We ran r2SCAN on YBiO3 (space group No. 161) and found that its effective longitudinal optical phonon frequency is 59 meV.

We ran r2SCAN on ordered Mg0.5Cd0.25Zn0.25O (space group No. 121) and found that its effective longitudinal optical phonon frequency is 71 meV.

When CaSc2O4 (space group No. 227) is calculated with r2SCAN, the effective longitudinal optical phonon frequency is 77 meV.

We ran r2SCAN on GaIrS (space group No. 31) and found that its effective longitudinal optical phonon frequency is 24 meV.

We ran r2SCAN on melilite-type Sr2ZnGe2OS6 and found that its effective longitudinal optical phonon frequency is 35 meV.

When SrCaZnP2 (space group No. 36) is calculated with r2SCAN, the effective longitudinal optical phonon frequency is 36 meV.

We ran r²SCAN+rVV10 and r²SCAN on Rb2Se3 (space group No. 36) and found that its effective longitudinal optical phonon frequency is 15 meV.

We ran r2SCAN on Sr2Pd3O8 (space group No. 166) and found that its effective longitudinal optical phonon frequency is 56 meV.